Computed values

| Compound | Case | Theory | Energy of the slab's highest occupied state with respect to vacuum prior to reaction [eV] | Slab LUMO energy relative to vacuum before the reaction step [eV] | Δμ_⊥ per cell (TS minus unreacted surface, positive toward vacuum) [e Å] |
|---|---|---|---|---|---|
| (101)-oriented alpha-cristobalite SiO2 with a silanol number of 4.9 OH/nm2 (all single silanols) | reaction O-Si(SiCl3)Cl2* + NH3 → O-SiCl2(NH2)* + SiHCl3 (co-reactant's ligand exchange; following O-H* + Si2Cl6 → O-Si(SiCl3)Cl2* + HCl; the grafted Si is bonded to one O of the surface; SiCl3 = trichlorosilyl), computational cell spanning 1.63 nm^2 | r²SCAN+rVV10 | -7.78 | -1.76 | -0.09 |